Simulation summary

compound & space group & system & experiment & functional & result \\
\hline
PdCoO2 delafossite & - & - & a = 2.83, c = 17.743 Å (delafossite) & PBEsol & a 2.815 angstrom; unit cell dimension c 17.63 angstrom \\
Sn4S7Te & No. 6 & tin-site indium (site 2 of 4), In doping level: 12.5% & - & r2SCAN+D3(BJ) & a 6.477 angstrom; b lattice parameter 3.672 angstrom; unit cell dimension c 11.99 angstrom; ⟨d⟩ from the doped site to its 6 NNs 2.621 angstrom; volume change per atom -2.270 % \\
RaThN2 & No. 194 & - & - & r2SCAN & a 3.790 angstrom; unit cell dimension c 13.15 angstrom \\
Pb5SnS2Te4 & No. 6 & lead-site antimony (site 3 of 5), substituted fraction x = 1/10 & - & r2SCAN & a 7.668 angstrom; b lattice parameter 4.497 angstrom; unit cell dimension c 11.08 angstrom; ⟨d⟩ from the doped site to its 6 NNs 3.136 angstrom; volume change per atom -0.369 % \\
YSc2In3N6 & Pmm2 & Zn substituting for In (site 1 of 3), 1 in 6 & - & r2SCAN & a 3.277 angstrom; b lattice parameter 4.658 angstrom; unit cell dimension c 9.733 angstrom; ⟨d⟩ from the doped site to its 6 NNs 2.291 angstrom; volume change per atom -1.560 % \\
Ba2Ga3Si & No. 69 & silicon-site arsenic, substituted fraction x = 1/4 & - & r2SCAN & a 8.683 angstrom; b lattice parameter 10.27 angstrom; unit cell dimension c 15.00 angstrom; ⟨d⟩ from the doped site to its 3 NNs 2.611 angstrom; volume change per atom 0.054 % \\
SnGe5SeTe5 & No. 6 & tin-site bismuth, substituted fraction x = 1/4 & - & r2SCAN & a 7.826 angstrom; b lattice parameter 4.203 angstrom; unit cell dimension c 10.37 angstrom; ⟨d⟩ from the doped site to its 6 NNs 3.170 angstrom; volume change per atom 0.114 % \\
Ba3SiO & No. 74 & oxygen-site phosphorus, substituted fraction x = 1/6 & - & r2SCAN & a 7.690 angstrom; b lattice parameter 11.08 angstrom; unit cell dimension c 7.654 angstrom; ⟨d⟩ from the doped site to its 6 NNs 2.995 angstrom; volume change per atom 5.609 % \\
Ta3W3Mo & No. 160 & molybdenum-site rhenium, substituted fraction x = 1/4 & - & r2SCAN & a 4.535 angstrom; unit cell dimension c 19.50 angstrom; ⟨d⟩ from the doped site to its 14 NNs 2.961 angstrom; volume change per atom -0.244 % \\
scheelite-type YVO4 & No. 88 & vanadium-site iridium, Ir doping level: 12.5% & - & HSE06 & a 5.032 angstrom; unit cell dimension c 11.20 angstrom; ⟨d⟩ from the doped site to its 4 NNs 1.856 angstrom; volume change per atom 0.607 % \\
Ti6PtIn & No. 200 & - & - & r2SCAN & a 5.121 angstrom \\
Sc2In3AlN6 & No. 25 & nitrogen-site oxygen (site 4 of 6), substituted fraction x = 1/12 & - & r2SCAN & a 3.176 angstrom; b lattice parameter 4.585 angstrom; unit cell dimension c 9.602 angstrom; ⟨d⟩ from the doped site to its 6 NNs 2.318 angstrom; volume change per atom 0.956 % \\